Simulation summary

Crystal  System  Theory  Remark  Axial ⁴⁷Ti hyperfine coupling b (A∥ = a + 2b) [MHz]
rutile TiO2  gallium–hydrogen defect pair (Ga_Ti–H_i), charge -1, spin 1/2, about C1 symmetry, nucleus: Ti with 6 O at 1.95 to 2.04 Å, with the most spin  PBEsol on HSE06 geometries  hardly checked against measurements for such a metal; the orbital term is left out, and may be large  6.35